{"compound": "Li2HgS2", "space_group": "I4/mmm", "method": "PBEsol", "average volume per atom [Å³/atom]": 20.3}
{"compound": "trigonal AlInCaGe2", "space_group": "P3m1", "method": "PET-OMAD-S (machine-learned potential)", "Hill shear modulus [GPa]": 25.00, "aggregate Young's modulus Y (VRH) [GPa]": 64.60, "C11 [GPa]": 102.7, "C12 [GPa]": 38.87, "C13 [GPa]": 30.68, "C33 [GPa]": 70.37}